First-principles data

crystal  symmetry  case  functional  bonds cut per unit area of the cleavage plane [per nm²]  longitudinal elastic constant normal to the plane [GPa]
PdCu$_{3}$  Pm$\bar{3}$m  (100) cleavage, L1₂ structure, cleaved between planes 1.84 Å apart, pure Cu termination on one face and mixed Cu–Pd on the other  r2SCAN  59.4  208
Bi  R-3m  cleavage on the (10-11) plane, A7 structure, cut between atomic planes 2.01 Å apart  r2SCAN  15.2  58
BP  F-43m  cleavage on the (110) plane, cut between atomic planes 1.60 Å apart, with B and P outermost on both sides  r2SCAN  13.8  416
HfS$_{2}$  P$\bar{3}$m1  (10$\bar{1}$0) cleavage, 1T, cut between planes spaced 1.05 Å apart, S on both fracture faces  r²SCAN+rVV10  9.4  154